Task: estimate the GGA-PBEsol result for the (100) surface of InAu7Ge2 (I4/mmm) (4.3 Å film) (remark: doubtful: the cells may differ in a second way, such as a distortion that only some of them made, so their differences needn't come from the stated change).
Answer: E_vac − E_F 4.55 eV

Q: What does HISS give for a (11-20) film of NiSnBi (about 8 Å thick (on the ordered crystal's own axes), with Pb for the outermost Sn)?
A: The E_vac − E_F is 4.29 eV.

Q: What does r2SCAN+SOC give for the (110) surface plane of PdTa (P4/nmm, No. 129) (11.6 Å film)?
A: The E_vac − E_F is 4.59 eV.

Task: estimate the r2SCAN+rVV10 result for the (110) surface plane of Sn4NiLa2 (Amm2, No. 38) (4.8 Å film).
Answer: E_vac − E_F 3.50 eV

Task: estimate the r2SCAN+SOC result for the (11-20) surface plane of InCuSc (P6_3/mmc, No. 194) (6.7 Å film).
Answer: E_vac − E_F 4.30 eV

Task: estimate the HSE result for the (100) surface plane of Ga2NiRuLa (P4/nmm, No. 129) (6.5 Å film).
Answer: E_vac − E_F 3.87 eV

Q: What does TASK give for the (100) surface of Nb4Pt (C2/m) (13.2 Å film)?
A: The E_vac − E_F is 3.04 eV.

Task: estimate the HSEsol result for the (10-11) surface of Y3Se2 (R-3c) (14.2 Å film).
Answer: E_vac − E_F 3.09 eV

Task: estimate the HSE result for a (11-20) film of TiRhGe (about 9 Å thick (on the ordered crystal's own axes), with Ir for the outermost Rh).
Answer: E_vac − E_F 4.55 eV

Q: What does HSE give for the (11-20) surface plane of AuPd2Pt (R-3m, No. 166) (11.1 Å film)?
A: The E_vac − E_F is 4.90 eV.

Task: estimate the r2SCAN+rVV10 result for the (110) surface plane of PdTi (P4/mmm, No. 123) (9.9 Å film).
Answer: E_vac − E_F 4.22 eV

Task: estimate the r²SCAN result for the (10-10) surface plane of Zn2AgAu2Sr (P-3m1, No. 164) (11.6 Å film).
Answer: E_vac − E_F 3.98 eV

Q: What does r²SCAN give for the (101) surface of Y5Ru4Ni (P4/mmm) (6.6 Å film)?
A: The E_vac − E_F is 3.41 eV.

Task: estimate the TM result for the (11-20) surface plane of In5Sr (P6/mmm, No. 191) (10.3 Å film).
Answer: E_vac − E_F 3.57 eV

Task: estimate the MS0 result for an atomically thin sheet of MoTaS3Te (P2/m, No. 10) (2 layers).
Answer: E_vac − E_F 5.86 eV

Q: What does r2SCAN+SOC give for the (100) surface plane of Bi2Ti (Fddd, No. 70) (8.6 Å film)?
A: The E_vac − E_F is 4.15 eV.

Task: estimate the vdW-DF3-opt2 result for the (0001) surface plane of In2Hf6N (P-3m1, No. 164) (15.3 Å film).
Answer: E_vac − E_F 4.46 eV

Q: What does GGA-PBEsol give for the point defect Te_Se (2-fold site) in a sheet of SnWS2Se2 (25% Te) (remark: doubtful)?
A: The E_vac − E_F is 5.52 eV.

Task: estimate the GGA-PBEsol result for the (11-20) surface plane of Pt2YMgSi2 (P-3m1, No. 164) (10.5 Å film).
Answer: E_vac − E_F 4.29 eV

Q: What does r2SCAN+rVV10 give for the (110) surface plane of InCuPd4 (C2/m, No. 12) (10.4 Å film)?
A: The E_vac − E_F is 4.75 eV.

Q: What does HSE give for the (100) surface of LaNiGeN (P4/nmm) (7.6 Å film)?
A: The E_vac − E_F is 2.64 eV.

Q: What does HSE give for the (11-20) surface of BaRhAg2In4 (R-3m) (4.6 Å film)?
A: The E_vac − E_F is 3.51 eV.

Q: What does r²SCAN give for the (100) surface plane of Rh3Zr3Hf2 (Immm, No. 71) (8.5 Å film)?
A: The E_vac − E_F is 3.78 eV.

Task: estimate the r²SCAN result for the (101) surface of IrRh4Al5 (P4/mmm) (11.7 Å film).
Answer: E_vac − E_F 3.85 eV